Simulation summary

LiCd2InSe4 in No. 121 by rMGGAC => theoretical lowest direct band-gap energy E_dir 2.400 eV